Calculated properties

According to HSE06, Si on C's site near the interface of SiO2 on the polar faces of 4H-SiC (model 3) (0.7 Å into the 4H-SiC from interface 1, the Si face, (0001), of 4H-SiC against SiO2, at a site bonded to 4 Si) (remark: one site in one model; a metastable level; this method missed its lab check) has a (+1/0) charge transition level above the VBM of amorphous SiO₂ of 2.52 eV and a separation between the amorphous SiO₂ conduction-band edge and the +1/0 trap level, EC − Et of 4.96 eV.